compound, space group, system, theory, result, lab value
Co1 Ni2(100), #12, 12.0 Å slab, PBEsol, net magnetization 1.00 μ_B/atom, -
Al2 Ga3 Sb5(100), #119, 4.4 Å slab, PBE, ionization potential (IP) 4.95 eV, -
SnGe2, C2/m, "(100) surface, 6.3 Å film, hydrogen-capped", PBEsol, theoretical VBM–CBM gap 0.80 eV, -
Bi2Te3-type indium(III) telluride, #166, "2D form, number of layers: 1", PBE+D3(BJ), cleavage energy 0.54 J/m^2, -
Al1 B1 N2, #156, "C incorporated on the N sublattice (next to 1 Al and 3 B), -1% equibiaxial strain parallel to (0001), C doping level 5.56%", PBEsol, lattice parameter a 2.823 Å; lattice parameter c 4.710 Å; average distance from the dopant site to its 4 nearest neighbors 1.772 Å; relative change in volume per atom 0.597 %, -
Ce1 H6 Pr1, #123, -, MACE-MPA-0 (machine-learned potential), mean atomic volume 10.1 Å^3/atom, -
magnesium silicon nitride (MgSiN2), -, "(110) slab, around 10 Å in thickness, indices relative to the ordered structure's axes", PBEsol, lattice parameter a 5.157 Å; b-axis length 5.157 Å; mean nearest-neighbour distance 1.799 Å; thickness t measured between outermost atomic centres 8.534 Å, -
Li3Mo2AlO6, C2/m, "(100) surface, 9.0 Å film", LDA, mean nearest-neighbour distance 1.919 Å; height difference between the highest and lowest nuclei in the film 7.585 Å; smallest interatomic separation 1.781 Å, -
monoclinic zirconia, -, "neutral Zr vacancy, 24-atom host supercell", LDA, total spin magnetic moment of the cell 4 μ_B; maximum local spin moment 0.823 μ_B, -
mercuric sulfate (HgSO4), #31, "(100) facet, 13.1 Å slab", PBEsol, E_vac − E_CBM 6.02 eV, -
orthorhombic iridium monosilicide(100), -, 8.4 Å slab, r2SCAN, density of states within about 0.2 eV of the Fermi energy 0.582 states/eV per atom, -
orthorhombic calcium titanate(001), -, 8.0 Å slab, HSE06, theoretical E_g^dir 3.832 eV, "bulk CaTiO3 (orthorhombic perovskite, Pnma): smallest direct gap = 3.5 eV (Gamma-Gamma, approximate)"